First-principles data

Within DFT-r2SCAN, Mg₅Lu (space group P4/mmm) is found to have a density of 3.510 g/cm³, a mean distance to the nearest neighbour of 3.091 Å, a lattice constant a of 3.465 Å, a lattice constant c of 11.69 Å and a mean distance from the Lu site to its 14 nearest neighbours of 3.421 Å.